Task: estimate the HSE06 result for ruthenium tetracarbonyl (space group Ibam).
Answer: calculated maximum bandgap in the neighbourhood of the Fermi energy 3.037 eV and calculated HOMO-LUMO gap 3.037 eV